Q: What does r²SCAN ΔSCF on r²SCAN+rVV10 geometries give for a surface C atom (bonded to 3 H, and to F of the adsorbate; 2.6 Å below the adsorbate-free surface's top heavy atom) beside reacted F2 (split into F (on Si) and CH3F (with CH3 from the slab, with no bond to the surface)) on am-SiO2 with a surface concentration of 4.1 Si-CH3 moieties per nm² (surface coverage 0.69 nm⁻²) (remark: its lab check passed, but had no case like this; one small patch, and a learned potential made the glass; other products may be lower)?
A: The C 1s BE (vs. E_vac of the adsorbate-free surface, one-point calibration to experiment) is 291.53 eV.

Task: estimate the transition-state theory on r²SCAN+rVV10 result for HfI4 adsorbed on a full inhibitor layer of acetylacetone (enol) (bound by Hacac → C5H7O2* + ½ H2; 2.7 per nm²) on bare Cu(111) (1.48 nm² cell, gas at 10 Pa) (remark: not checked against measurements; it binds more strongly between the inhibitors; with estimated vibrations).
Answer: log10 θ_mol,eq (fractional, non-reactive) at 250 °C -10.0